First-principles data

cubic InP (F-43m, no. 216), (001) biaxial strain, ε = +1%; PBE+D3; energy relative to the unstrained cell 1.324 meV/atom; mean in-plane stress, positive in tension 0.805 GPa
BaSrTi2O6 (Amm2), +3% uniaxial strain along [010], other dimensions held; PET-OMAD-S (machine-learned potential); energy relative to the unstrained cell 9.186 meV/atom; uniaxial stress, positive in tension 7.677 GPa
Hf2SnGeO8 (Immm), +1% biaxial strain in the (100) plane; r²SCAN; energy relative to the unstrained cell 2.716 meV/atom; mean in-plane stress, positive in tension 3.690 GPa
monoclinic Cd6S2SeTe3 (Cm, no. 8), (001) biaxial strain, ε = -1%; Stillinger-Weber (force field); energy relative to the unstrained cell 1.634 meV/atom; mean in-plane stress, positive in tension -0.898 GPa
hexagonal LaPt5 (P6/mmm, no. 191), [1-100]–[11-20] shear strain: +3.6%; GGA-PBE; energy relative to the unstrained cell 4.789 meV/atom; shear stress 2.262 GPa
Ge2CO2 (I-4m2), +0.5% biaxial strain in the (001) plane; LDA; energy relative to the unstrained cell 0.494 meV/atom; mean in-plane stress, positive in tension 1.431 GPa
rhombohedral InAlPAs (R3m, no. 160), (0001) biaxial strain, ε = +2%; GGA-PBEsol; energy relative to the unstrained cell 8.206 meV/atom; mean in-plane stress, positive in tension 2.680 GPa
monoclinic HfTi3O8 (C2/m, no. 12), +3.6% biaxial strain in (001), no Poisson relaxation; PET-OMat-S (machine-learned potential); energy relative to the unstrained cell 42.26 meV/atom; mean in-plane stress, positive in tension 15.70 GPa